Simulation summary

revPBE+D3(BJ) gives monoclinic BiNaP₂Se₆ in No. 4 (ε_biax = +0.5% in the (001) plane) a CBM effective mass of 1.11 m₀.